Compound & Case & Functional & Remark & Ir 4f7/2 binding energy (referenced to the Fermi level, calibrated to one measured line) [eV] & Iridium 4f7/2 core-electron binding energy shift (ΔCEBE) from the same level in the substrate [eV] & Initial-state part of BE(Ir 4f7/2) − BE(substrate Ir 4f7/2) [eV] & Final-state component of the Ir 4f7/2 CLS (referenced to the substrate line) [eV] \\
\hline
adsorbate-free Ir (111) facet & surface Ir atom (bonded to H and 9 Ir, and to Si of the adsorbate; 0.2 Å above the adsorbate-free surface's top heavy atom; one of 3 alike) beside reacted SiH3Cl (split into ClSi (on Ir) and 3 × H (on Ir)), θ = 0.98 nm⁻² & r2SCAN ΔSCF on r2SCAN+rVV10 geometries & its lab check passed, but had no case like this; other products may be lower & 60.78 & -0.03 & -0.31 & 0.28 \\